## CaGa2O4 [P21]
r²SCAN results
mean distance from the Ca site to its first shell of neighbours: 2.496 Å

## Na₂CaSnSTe₃ [Cm]
PBEsol results
mean distance from the Ca site to its first shell of neighbours: 2.688 Å